Computed values

Cd5SeTe4 (space group R3m) by DFT-PBEsol → mean atomic volume 32.9 Å3/atom
Ca4NSbTe (space group Cmcm) by PET-OMAD-S (machine-learned potential) → lowest zone-center optical phonon frequency (negative if imaginary) 78.27 cm-1
CaRuSn (space group P4/nmm) by PBEsol+DMFT → computed band-gap energy 0.00 eV
HfTi3Mo2Pt2 (space group I4mm), +2.4% biaxial strain in the (110) plane by DFT-r2SCAN → computed band-gap energy 0.00 eV